Computed values

Within PBEsol, the neutral V_La defect (next to 4 Ag, 8 La and 1 Sr) in SrLa₂Ag (space group P4mm) (relative to the pure elements, supercell of 32 atoms) is found to have a defect formation enthalpy ΔHf of 1.31 eV.
Within MACE-MPA-0 (machine-learned potential), the neutral Pd_Pt defect in Sc₂PtPd (space group P4/mmm) (relative to the pure elements, supercell of 32 atoms) is found to have a defect formation enthalpy ΔHf of 0.67 eV.
Within r²SCAN+SOC, the neutral Al_S defect in Zr₃AlS (space group Cmcm) (relative to the pure elements, supercell of 30 atoms) (remark: doubtful: it includes the strain energy of another functional's geometry) is found to have a defect formation enthalpy ΔHf of 5.04 eV.
The neutral Inᵢ defect in La₃Pt₂NiIn₃ (space group P31m) (relative to the pure elements, supercell of 27 atoms) was studied in SevenNet-l3i5 (machine-learned potential), where its defect formation enthalpy ΔHf equals 2.21 eV.
Within SevenNet-l3i5 (machine-learned potential), a neutral Si vacancy in CaPt3Si (space group I4mm) (25-atom cell, from the pure elements) is found to have a defect formation enthalpy ΔHf of 3.36 eV.
Within HSE06, the neutral Ti_Zr defect (next to 1 Ge and 4 Si) in ordered ZrTiGe₀.₅Si₀.₅ (space group P4mm) (relative to the pure elements, supercell of 24 atoms) (remark: doubtful: it includes the strain energy of another functional's geometry) is found to have a defect formation enthalpy ΔHf of 0.80 eV.
Within PET-OMat-S (machine-learned potential), the neutral Fe_Pd defect in FeCo₂PdNi₄ (space group P4̄m2) (relative to the pure elements, supercell of 32 atoms) is found to have a defect formation enthalpy ΔHf of -0.10 eV.
Within LDA, the neutral V_Si defect (6-fold site) in Hf₂ZrNi₄Si₄ (space group C2/m) (relative to the pure elements, supercell of 33 atoms) (remark: doubtful: it includes the strain energy of another functional's geometry) is found to have a defect formation enthalpy ΔHf of 3.98 eV.
Within r2SCAN, the neutral Pᵢ defect in sodium trithiophosphate (space group Cmc2₁) (relative to the pure elements, supercell of 32 atoms) is found to have a defect formation enthalpy ΔHf of 1.89 eV.
The neutral K_Sn defect (6-fold site) in ordered K₀.₅Na₀.₅SnCl₃ (space group R3) (relative to the pure elements, supercell of 30 atoms) was studied in r2SCAN (remark: doubtful: it includes the strain energy of another functional's geometry), where its defect formation enthalpy ΔHf equals -1.85 eV.
Within PBEsol, a neutral Ga vacancy (site 4 of 8) in Ga4PAs3 (space group P3m1) (48-atom cell, from the pure elements) (remark: doubtful) is found to have a defect formation enthalpy ΔHf of 4.12 eV.
Within r2SCAN, the neutral V_Ni defect (11-fold site) in Ta₂Ni₅ (space group C2/c) (28-atom simulation cell, Ni-rich chemical potentials) is found to have a defect formation enthalpy ΔHf of 1.73 eV.